Computed values

| compound | system | method | E$_{def}$,surf [eV] | deformation energy of the adsorbate [eV] | interaction energy between the deformed adsorbate and the deformed surface [eV] | nonlocal dispersion contribution to the adsorption energy [eV] | ZPE change on adsorption [eV] | harmonic wavenumber of the highest-frequency adsorbate mode [1/cm] |
|---|---|---|---|---|---|---|---|---|
| MeOH adsorbed on InP(100)-(2×2), ending in P dimers with one H each | coverage 0.72 per nm², intact | r²SCAN+rVV10 | 0.03 | 0.02 | -0.55 | -0.18 | 0.03 | 3713 |
| SnCl$_{4}$ on 1 ML H-capped Si(111) (one H atop each top Si) | coverage 0.87 per nm², intact | r²SCAN+rVV10 | 0.00 | 0.00 | -0.31 | -0.25 | 0.01 | 396 |